NiPdPt2Fe6 (P4mm, tetragonal) by BLYP => ΔEf -0.08 eV/atom
ZrHfPbBaO6 (Cm, monoclinic) by DFT-LDA => ΔEf -3.40 eV/atom
Hf2Te3 (P21/m, monoclinic) by r2SCAN meta-GGA (remark: doubtful) => DOS within ~0.2 eV of EF 0.242 states/eV per atom
Ru6ZrSc5 (Immm, orthorhombic), (001)-oriented surface, film thickness 20.2 Å by BEEF-vdW => E_vac − EF 4.21 eV
InCo4S8 (F-43m, cubic) by PET-OMat-S (machine-learned potential) => longitudinal acoustic velocity (polycrystalline average) 4.903 km s⁻¹, polycrystalline transverse sound velocity 2.517 km s⁻¹, θD from the mean sound velocity 319.8 K
WTi2Cr2C5 (R-3m, rhombohedral), Mo incorporated on the W sublattice (Mo_W), 1 out of 4 by vdW-DF2 => DOS within ~0.4 eV of EF 0.541 states/eV per atom, spin polarization P close to the Fermi level 23.08 %, total magnetic moment per cell 9.927 Bohr magnetons, maximum local spin moment 1.365 Bohr magnetons
Ge4Si3 (Cm), Al substituting for Ge (site 6 of 8), 1 in 24 by GFN1-xTB (tight binding) => calculated largest gap near EF 0.231 eV, calculated HOMO-LUMO gap 0.000 eV
Ga2Ca8Si (C2/m, monoclinic), (100)-oriented surface, film thickness 8.5 Å by HSE06 hybrid DFT => DOS within ~0.2 eV of EF 0.592 states/eV per atom